r2SCAN+rVV10 gives KTcN2 in Cmce a magnetization M of 0.00 μB/atom.

r²SCAN predicts that CoTe3 in Pnnm has a magnetization M of 0.00 μB/atom.

r²SCAN gives monoclinic Cu₅Ga₂Al₃O₁₀ in C2/m a magnetization M of 0.00 μB/atom.

HSE06 predicts that monoclinic Ge₇PoO₁₆ in P2 has a magnetization M of 0.00 μB/atom.

r²SCAN gives Hf8Zr8C12F9 in R3 a magnetization M of 0.00 μB/atom.

r2SCAN+rVV10 predicts that trigonal Li₂SrO₂ in P3̄m1 has a magnetization M of 0.00 μB/atom.

r2SCAN+rVV10 predicts that tetragonal Cs₃AuI₂ in P4/mmm has a magnetization M of 0.00 μB/atom.

r²SCAN gives tetragonal CoNi₈ in I4/mmm a magnetization M of 0.87 μB/atom.

r²SCAN gives ScZrBe2Si2 in P-3m1 a magnetization M of 0.00 μB/atom.

r²SCAN gives triclinic LaAlI₆ in P1̄ a magnetization M of 0.00 μB/atom.

r2SCAN+rVV10 predicts that Pd3Pb3Bi4 in I422 has a magnetization M of 0.00 μB/atom.

r²SCAN gives monoclinic NiRu₃Sb₈ in P2/m (remark: the magnetic order is undecided) a magnetization M of 0.05 μB/atom.

r²SCAN gives orthorhombic ScGa₂ in Imma a magnetization M of 0.00 μB/atom.

r2SCANh gives tetragonal Cd₁₅SnGe₈Si₈P₃₂ in P4̄ a magnetization M of 0.00 μB/atom.

r²SCAN predicts that Ba8Sn3Sb4O24 in Cmmm has a magnetization M of 0.00 μB/atom.

r²SCAN predicts that rhombohedral NaAlGe in R3̄m has a magnetization M of 0.00 μB/atom.

r²SCAN gives orthorhombic Ac₂NiN in Cmcm a magnetization M of 0.00 μB/atom.

r²SCAN gives rhombohedral Ba₉W₇O₂₇ in R3̄m (remark: the magnetic order is undecided) a magnetization M of 0.03 μB/atom.

r2SCAN+rVV10 predicts that monoclinic MoGa₃₁Sn₈Sb₁₆Te₈ in Cm (remark: the magnetic order is undecided) has a magnetization M of 0.05 μB/atom.

r²SCAN predicts that triclinic NaYP₂S₆ in P1̄ has a magnetization M of 0.00 μB/atom.

HSE06 predicts that monoclinic UW₉O₃₀ in P2/c has a magnetization M of 0.00 μB/atom.

r²SCAN gives Sc6AsS3 in P21/m a magnetization M of 0.00 μB/atom.

r²SCAN predicts that tetragonal niobium(IV) carbide in P4/mmm has a magnetization M of 0.00 μB/atom.

r2SCAN+rVV10 predicts that Sr2Sb in I4/mmm has a magnetization M of 0.00 μB/atom.